Within r²SCAN, the (001) surface of DyAg2Al2 (space group P4/nmm) is found to have a surface energy of 1.29 J/m2.

Within r²SCAN+rVV10, CaPdSb (space group #62) is found to have a density of 6.65 g/cm³, an energy above competing phases of -58 meV/atom, a cohesive energy of 4.17 eV/atom and a states at Fermi level of 0.44 per eV per atom.